cleavage of the AsCl$_{2}$–Cl bond in gas-phase AsCl$_{3}$ by PBE0-D3(BJ)//ωB97X-D3(BJ) (remark: not checked against measurements) -> bond dissociation energy at 0 K 3.15 eV
aqueous cleavage of the Si-O bond of Si(CH2Cl)(OH)2-OSiH3 (a cluster model of a low-k film or a silane's monolayer) by acid hydrolysis with H3O⁺, plus 3 explicit H2O, etchant conc. 1 M, proceeding associatively by PBE0-D3(BJ)/SMD//B3LYP-D4 (remark: this method missed its lab check; probably too high, as the hydronium must stay beside the bond) -> Gibbs energy of the reactant complex relative to the separated reactants (25 °C) 30.2 kJ/mol, Gibbs energy of the intermediate relative to the separated reactants (adduct, 25 °C) 90.7 kJ/mol, Gibbs energy of the second transition state relative to the separated reactants (Si-O breaks and H transfer, 25 °C) 92.5 kJ/mol, Gibbs energy of the product complex relative to the separated reactants (25 °C) 48.5 kJ/mol
the reaction CHCHO* → C2H2* + O* on Ir(111) by r2SCAN+rVV10//rev-vdW-DF2 (remark: not checked against measurements) -> reaction energy (each species adsorbed separately) -0.15 eV
Te segregated at the Σ5 (210)[001] symmetric tilt grain boundary in fcc Ag, 0.75 nm² per solute atom by DFT (r2SCAN) (remark: only its sign was checked against measurements) -> Rice-Wang change in the work of separation per solute atom (negative if embrittling) (solute at its most stable site on either fracture surface) -1.25 eV, change in the work of separation per area (solute at its most stable site on either fracture surface) -0.27 J/m²
scission of CHOH* into COH* and H* on the (011) face of IrSi terminated by Si (axes b < a < c) by r2SCAN+rVV10//rev-vdW-DF2 (remark: not checked against measurements) -> reaction energy (each species adsorbed separately) 0.14 eV
amorphous InGaZnO4 of low density (4.75 g/cm³), In atom (bonded to 5 O; 3.41 Å from the defect) at an O vacancy (charge +2; the missing O was bonded to 2 In and 1 Ga; nearest metals Ga at 1.7 Å, In at 2.5 Å, In at 2.7 Å, Zn at 3.1 Å and In at 3.4 Å) by DFT (r2SCAN) (remark: such values missed their lab check, which had only other elements; a learned potential made the glass) -> quadrupole coupling C_Q of ¹¹⁵In -176 MHz, field-gradient asymmetry η 0.72
amorphous oxide of In and Ga in the atomic ratio 1:2, Ga atom (neighbours O at 1.85, 1.87 and 1.90 Å; nearest metal Ga at 2.90 Å; 1.52 Å from the defect) with the most spin in its sphere at an O vacancy (charge +1; the missing O was bonded to 1 In and 2 Ga; nearest metals Ga at 1.5 Å, Ga at 1.9 Å, In at 2.4 Å, Ga at 3.5 Å and Ga at 3.5 Å) by DFT (r2SCAN) (remark: a learned potential made the glass; this form is never the stable one in HSE06) -> net s spin on the atom (in its PAW sphere) 0.071 electrons, net p spin on the atom (in its PAW sphere) 0.083 electrons, net d spin on the atom (in its PAW sphere) 0.011 electrons
pristine Cu(111), MoO2Cl2 adsorbed on a full inhibitor layer of acetic acid (bound by AcOH → C2H3O2* + ½ H2; 6.7 per nm²), A = 1.48 nm², P = 10 Pa by transition-state theory on r2SCAN+rVV10 (remark: not checked against measurements; with estimated vibrations) -> log10 of the equilibrium fractional coverage by the intact molecule, ignoring reactions (400 °C) -9.3